First-principles data

inward diffusion of N at the Ru(10-11) surface, 1.5 N atoms/nm², from its most stable site up to 2.15 Å deep to that 2.15 to 4.3 Å deep by r2SCAN+rVV10 on rescaled rev-vdW-DF2 geometries (remark: the same calculation in rev-vdW-DF2 missed its lab check) => overall activation energy (no ZPE) 1.94 eV
4H-SiC, $\mathrm{Ta_{C}}$ center, 4H polytype, quasi-cubic (k) C site, charge +2, 1 unpaired electron, Ta relaxed off the site by DFT (r2SCAN) => Ta–Si distance (4th nearest Si among the neighbors of Ta and of its original site) 2.65 Å, Ta–Si bond-stretching force constant (4th closest Si atom among the neighbours of Ta and of its original site) 5.7 eV/Å²
α-cristobalite SiO2(101) with 4.9 single silanols per nm², band of the torsion of SH bonded to Mo (one mode per cell) at the reacting site after the step O-MoCl4* + H2S → O-MoCl3(SH)* + HCl (earlier: MoCl5 binds at O-H and loses Cl as HCl), 1.6 nm² cell by DFT-PBEsol (remark: such values missed their lab check in r2SCAN+rVV10; the product may have lower forms) => ω$_{harm}$ 433 cm-1
one nitrogen atom introduced into the amorphous Ru$_{50}$Ta$_{50}$ structure, mean over cells by DFT (r2SCAN) (remark: not checked against measurements; a most stable site has a host atom moved to another place, and a lower one may have been missed; a learned potential made the glass) => ZPVE correction to the minimum-site solution energy, N$_2$ gas reference 0.02 eV, zero-point vibrational energy correction to the activation energy of diffusion -0.02 eV